Computed values

When ordered Zr0.5Ti0.5Sb0.5P0.5 (space group P-6m2) is calculated with DFT-r2SCAN, the D(EF) is 0.30 per eV per atom.
We ran DFT-r2SCAN on BaSrGe3 (space group Cmcm) and found that its D(EF) is 0.56 per eV per atom.
We ran r2SCAN+rVV10 on Ca3Bi4 (space group Cmcm) and found that its D(EF) is 0.38 per eV per atom.
We ran DFT-r2SCAN on LaRh3As2 (space group C2/m) and found that its D(EF) is 0.34 per eV per atom.
When ZrNb3Ir6 (space group P2_1/m) is calculated with DFT-r2SCAN, the D(EF) is 0.56 per eV per atom.
When SrRuP (space group P4/nmm) is calculated with r2SCAN+rVV10, the D(EF) is 0.57 per eV per atom.
When La2CrRh3As4 (space group P-4m2) is calculated with DFT-r2SCAN, the D(EF) is 0.44 per eV per atom.
We ran r2SCAN+rVV10 on ordered Zr2Te2.5Se0.5 (space group C2/m) and found that its D(EF) is 0.32 per eV per atom.